Simulation summary

With rev-vdW-DF2, we obtain for CdCuO2 (P4/mmm) a density of states within about 0.2 eV of the Fermi level of 0.194 states/eV per atom and a mean Fermi velocity of 6.134 10⁵ m/s. Calculations on sulvanite-type copper tantalum selenide (+1.6% [111] uniaxial strain) with r2SCAN+D3(BJ) yield a volume of 22.2 Å³ per atom. With LDA, we obtain for Al3In (Pm-3m) (-1.5% biaxial strain in the (111) plane) a volume of 17.8 Å³ per atom. With PBEsol, we obtain for an ultrathin sheet of scandium(III) telluride (Sc2Te3) an ionization potential of 5.22 eV. With revTPSS, we obtain for Hf2TiN3 (I4/mmm) (remark: doubtful: it includes the strain energy of another functional's geometry) a formation energy of -1.83 eV per atom. With PET-OMat-S (machine-learned potential), we obtain for NaAg2BN2 (I4/mmm) a formation energy of 0.09 eV per atom. With PBEsol, we obtain for HfZr2VO8 (C222) (remark: doubtful) a density of states within about 0.4 eV of the Fermi level of 0.279 states/eV per atom and a spin polarisation near the Fermi level of 98.88 %. With PET-OMat-S (machine-learned potential), we obtain for InGaAl4N6 (P3m1) a shear modulus (Hill average) of 104.9 GPa, a Young's modulus (Hill average) of 261.3 GPa, an elastic constant C11 of 318.8 GPa, an elastic constant C12 of 109.7 GPa, an elastic constant C13 of 82.49 GPa and an elastic constant C33 of 354.6 GPa.